Computed values

* ZnInGaO4 (space group R3m), interstitial Au: HSE06 (remark: the guest may have taken a host atom's site; this charge state isn't settled) d_NN(Au–O) at q = +3 1.95 Å
* HfO2 (space group P42/nmc), Au on Hf's site: r2SCAN (remark: this charge state isn't settled) d_NN(Au–O) at q = +3 1.93 Å, displacement of Au from the lattice site in charge state +3 0.28 Å, d_NN(Au–O) at q = +1 1.98 Å, displacement of Au from the lattice site in charge state +1 0.48 Å, d_NN(Au–O) at q = -1 1.99 Å, displacement of Au from the lattice site in charge state -1 0.42 Å
* HZO (HfZrO4) (space group P-1), Au-for-Zr substitution (AuZr), ordered alloy: HSE06 d_NN(Au–O) at q = -3 2.03 Å, displacement of Au from the lattice site in charge state -3 1.01 Å